Computed values

When a Ti atom (in I3Ti; bonded to 3 I, and to Cl of the surface) of reacted TiI4 (split into ClI3Ti (with Cl from the slab, with no bond to the surface) and I (on Si)) on Si(100)-(2×1), with one Cl on each dimer atom (coverage 0.85 per nm²) is calculated with r2SCAN ΔSCF on r2SCAN+rVV10 geometries (remark: not checked against measurements; other products may be lower; less sure for a transition metal in a compound), the initial-state part of the Ti 2p3/2 shift (relative to Ti bonded to 4 I in gaseous titanium tetraiodide) is 0.29 eV.